Calculations on In3GaSe4 (I422) with r²SCAN+SOC (remark: doubtful: it includes the strain energy of another functional's geometry) yield a mixing energy relative to InSe and GaSe in the I4/mcm structure of 42.40 meV atom⁻¹.